According to r2SCAN+rVV10, the YAlO$_3$(110)/rhombohedral Ga$_2$O$_3$(10$\bar{1}$1) interface, fit 2 has a work of interfacial separation of 2.63 J/m², a shortest interatomic distance across the interface of 1.84 angstrom and an interface dipole potential of -0.988 eV.
At the r2SCAN+rVV10 with HSE06 band edges level, Y$_2$SiO$_5$($\bar{1}$11) with a Mo(110) overlayer shows a barrier height Φ$_{Bn}$ of 2.41 eV.
At the r2SCAN+rVV10 with HSE06 band edges level, the BaZrO$_3$(100)/Ge(110) interface, fit 4 shows a hole barrier from BaZrO$_3$ into Ge of -2.72 eV and an electron barrier from Ge into BaZrO$_3$ of 1.29 eV.
At the r2SCAN+rVV10 with HSE06 band edges level, the CaF$_2$(111)/MoO$_3$(100) interface, fit 2 shows a hole barrier from CaF$_2$ into MoO$_3$ of -0.385 eV and an electron barrier from MoO$_3$ into CaF$_2$ of 5.90 eV.
At the r2SCAN+rVV10 with HSE06 band edges level, the MgWO$_4$(010)/Si$_2$N$_2$O(010) interface shows a hole barrier from MgWO$_4$ into Si$_2$N$_2$O of -2.29 eV and an electron barrier from Si$_2$N$_2$O into MgWO$_4$ of -4.13 eV.
At the r2SCAN+rVV10 level, Fm-3m ScSe(100) on P63/mmc Ti2GaC(0001) shows a work of interfacial separation of 2.59 J/m², a shortest interatomic distance across the interface of 2.60 angstrom and a contact potential of -1.76 eV.
At the r2SCAN+rVV10 level, P4/nmm WO3(001) on P-1 HfZrO4(001) [baddeleyite (001)] shows a work of interfacial separation of 1.08 J/m², a shortest interatomic distance across the interface of 2.09 angstrom and an interface dipole potential of -0.392 eV.
At the r2SCAN+rVV10 level, the NaCl(100)/SiB$_3$(110) interface shows a work of interfacial separation of 0.334 J/m², a shortest interatomic distance across the interface of 1.91 angstrom and an interface dipole potential of -1.93 eV.
At the HSE06 with spin–orbit coupling level, Ge/MgS on Ge(110) (remark: this method failed a lab check: barrier for electrons) shows an electron barrier from Ge into MgS of 0.501 eV.
According to RPBE, TaRu4Al3 (Im-3m) (compare: mixture) has a volume calculated with the RPBE functional of 14.41 Å^3/atom and a RPBE formation energy of -0.666 eV per atom.
At the r2SCAN+rVV10 with HSE06 band edges level, W$_2$B(001)/SrSnO$_3$(010) (remark: this method failed a lab check: a barrier's change between two metals on one substrate) shows a barrier height Φ$_{Bn}$ of 0.188 eV and a barrier height Φ$_{Bp}$ of 3.39 eV.
At the r2SCAN+rVV10 level, the BeAl$_2$O$_4$(100)/AlO$_2$H(100) interface shows a work of interfacial separation of 1.53 J/m², a shortest interatomic distance across the interface of 1.85 angstrom and an interface dipole potential of 0.906 eV.